{"formula": "IrCo3", "sg": "No. 44", "case": "(001) plane strained biaxially by +1.6%, remaining dimensions unchanged", "xc": "r²SCAN", "density of electronic states g(E) within roughly 0.2 eV on either side of the Fermi level [states/eV per atom]": 0.869, "avg. Fermi velocity vF [10⁵ m/s]": 3.262, "electron spin polarization in an energy window around EF [%]": -41.62, "largest single-site spin moment (m_max) [μ_B]": 1.911}